DFT results

compound & system & functional & remark & result \\
\hline
MoSi2 film grown by thermal ALD from sequential MoCl5 and SiH3CH3 exposures, in that order, on Si-terminated tetragonal-phase MoSi2(112) & doses: 10 Pa for 2 s then 100 Pa for 10 s, with 5 s purges & a mean-field microkinetic model on rev-vdW-DF2 (worse than guessing on published processes) & this model missed its lab check; some by-products' volatility is assumed; saturation is unsure, as dense layers rebuild the surface; etching; that may be false, as this functional puts deposition too far uphill; the amount may depend on the film's assumed reach & net Mo growth per cycle (200 °C) -2.8 atoms/nm²; net Si growth per cycle (200 °C) -5.6 atoms/nm² \\
thermal ALD of Mo on Mo(110) from MoCl5, then CH3OH & doses: 10 Pa for 2 s then 100 Pa for 10 s, with 5 s purges & a mean-field microkinetic model on optB88-vdW//rev-vdW-DF2 (worse than guessing on published processes) & this model missed its lab check; no growth of Mo, with solid MoCl2 favoured; that may be false, as this functional puts deposition too far uphill & net Mo growth per cycle (100 °C) 0.00 atoms/nm²; net Mo growth per cycle (200 °C) 0.00 atoms/nm²; net Mo growth per cycle (300 °C) 0.00 atoms/nm²; net Mo growth per cycle (400 °C) 0.00 atoms/nm² \\